Crystal  Space group  Case  Theory  Remark  Result
triclinic Ca2PbSrBa4Se6S2  #1  -  r2SCAN+rVV10  doubtful: it includes the strain energy of another functional's geometry  mixing energy relative to Ba2SrCaSe3S and Ba2PbCaSe3S in the P1 structure 0.717 meV/atom
cubic strontium gallium oxide Sr3GaO  #221  -  PBEsol  -  V/N 26.0 Å^3/atom
Mg2Ge2SeS2Te3  Cm  -  r2SCAN  -  V/N 27.2 Å^3/atom
Al2GeTe  I-42d  -  r2SCAN  -  elastic stiffness c33 88.97 GPa; elastic stiffness c44 41.72 GPa; Poisson's ratio (Hill) 0.254; polycrystalline longitudinal elastic wave velocity v_l 5.027 km s⁻¹; transverse acoustic velocity v_T in polycrystalline form 2.889 km s⁻¹; θ_D from the mean sound velocity 319.6 K
tetragonal BPSe4  #82  (100) surface, film thickness 11.2 Å  r2SCAN  -  E_vac − E_VBM 5.50 eV
hexagonal AlZnCuY3Mg3  #174  neutral point defect V_Y, simulation box of 27 atoms  r2SCAN  -  average outward relaxation of the first-neighbor shell around the defect -0.104 Å; max. displacement of host atoms 0.435 Å
CuAl5  -  (110) film, about 9 Å thick ({111} on the underlying cubic axes)  LDA  -  calculated band gap 0.00 eV
monoclinic Mg3ZnAl intermetallic  #12  (110) surface, film thickness 8.4 Å  PBEsol  -  work function 3.57 eV
Ag4Cd2Si2SeSTe6  P1  -  PBEsol  -  calculated band gap 0.21 eV
Li3BrI2  Imm2  -  PBEsol  -  K_0 17 GPa
hexagonal Mg3Y3RhPd2 intermetallic  #189  (10-10) surface, film thickness 12.6 Å  HSE06  -  calculated band gap 0.00 eV
orthorhombic niobium platinum silicide NbPtSi  #62  (001) surface, film thickness 7.4 Å  r2SCAN+rVV10  doubtful: it includes the strain energy of another functional's geometry  E_surf 2.60 J/m^2
tetragonal copper oxide CuO  #131  point defect Ti_Cu, 1/16 substitution  PBEsol  doubtful: the cells may be in different spin or electronic states, so their differences needn't come from the stated change  total spin moment per cell 0.031 μB
monoclinic Zr2Sc2Se3S3  #6  -  LDA  doubtful: it includes the strain energy of another functional's geometry  formation energy from the elements -1.74 eV atom⁻¹
NiAs-type NbS  -  point defect Cl_S, 1/18 substitution  rev-vdW-DF2  -  near-Fermi-level density of states (DOS, window half-width ≈ 0.4 eV) 0.641 states/eV per atom
CdCo2F6  P-31m  -  r2SCAN  -  maximum local spin moment 2.695 μB
monoclinic Bi2Sb4S3Te6  #8  nanosheet, 1 layer thick  r2SCAN+D3(BJ)  -  electron effective mass 0.17 m0
tetragonal TaNb2Mo3 intermetallic  #123  (110) surface, film thickness 4.5 Å  r2SCAN+SOC  doubtful: it includes the strain energy of another functional's geometry  E_surf 2.82 J/m^2
orthorhombic calcium nickel silicide CaNiSi2  #63  (001) surface, film thickness 5.8 Å  mBEEF  -  work function 4.12 eV
tetragonal In2SbSe  #123  point defect Pb_In (next to 2 Sb and 4 Se), 1/16 substitution  PET-MAD-S 1.6 (machine-learned potential)  -  ΔE_sub -0.07 eV
monoclinic Mn3Co2 intermetallic  #12  -  r2SCAN  -  near-Fermi-level density of states (DOS, window half-width ≈ 0.2 eV) 1.361 states/eV per atom
Pb3CdS2Se2  R-3m  Ag substituting for Cd, 1 in 4  HSE06  -  calculated widest DOS gap near the Fermi level E_F 0.908 eV; calculated highest occupied to lowest unoccupied eigenvalue gap 0.000 eV
triclinic ZrHf3S2Se6  #1  neutral point defect V_Se (site 4 of 4), 36-atom simulation cell, with respect to the elemental phases  HSE06+D3(BJ)  doubtful: it includes the strain energy of another functional's geometry  defect formation enthalpy ΔH_f 4.02 eV
BaRu4Sb12  Im-3  Co substituting for Ru, 1 in 8  PBEsol  -  near-Fermi-level density of states (DOS, window half-width ≈ 0.4 eV) 0.538 states/eV per atom
orthorhombic strontium calcium phosphide Sr2CaP4  #43  -  MACE-MPA-0 (machine-learned potential)  -  G_H 23.24 GPa; Young's modulus (Voigt–Reuss–Hill average) 60.34 GPa; Poisson's ratio (Hill) 0.298; polycrystalline longitudinal elastic wave velocity v_l 5.019 km s⁻¹; transverse acoustic velocity v_T in polycrystalline form 2.690 km s⁻¹; θ_D from the mean sound velocity 305.6 K
monoclinic yttrium rhodium platinum boride YRh2PtB  #10  -  SG4  -  near-Fermi-level density of states (DOS, window half-width ≈ 0.4 eV) 0.151 states/eV per atom
monoclinic tantalum bismuth sulfide Ta4BiS7  #8  pair arrangement: intermediate  rVV10  doubtful: the reference from which the result counts may be unsound  E_int of the pair (< 0 for attraction) 0.095 eV
monoclinic Sc2PtSn intermetallic  #11  -  PBEsol  -  θ_D from the mean sound velocity 286.3 K
cubic MnTlCl3  -  point defect Br_Cl, 1/18 substitution  HSE06  -  ΔE_sub 0.43 eV
monoclinic Y5Fe2 intermetallic  #15  -  r2SCAN  -  near-Fermi-level density of states (DOS, window half-width ≈ 0.4 eV) 1.025 states/eV per atom
platinum vanadium molybdenum selenide PtVMoSe6  -  nanosheet  optB86b-vdW  -  near-Fermi-level density of states (DOS, window half-width ≈ 0.4 eV) 0.447 states/eV per atom
monoclinic zirconium titanium nitride Zr3TiN  #12  -  BEEF-vdW  -  near-Fermi-level density of states (DOS, window half-width ≈ 0.4 eV) 1.022 states/eV per atom